r2SCAN ΔSCF on r2SCAN+rVV10 geometries predicts that a C atom (in C2H5Al; bonded to 3 H and C) of reacted AlEt3 (split into C2H5Al (on Co and Si) and 2 × C2H5 (on Si)) on clean CoSi<sub>2</sub>(111) surface with Si–Co–Si trilayer termination (adsorption density 0.91 nm⁻²) (remark: not checked against measurements; other products may be lower) has a core-level C 1s binding-energy shift (relative to C bonded to 3 H and C in gaseous AlEt3, after adding the adsorbate-free surface's work function) of -0.78 eV, an initial-state part of the C 1s shift (relative to C bonded to 3 H and C in gaseous AlEt3, after adding the adsorbate-free surface's work function) of 0.83 eV and a final-state (screening) part of the C 1s shift (relative to C bonded to 3 H and C in gaseous AlEt3, after adding the adsorbate-free surface's work function) of -1.61 eV.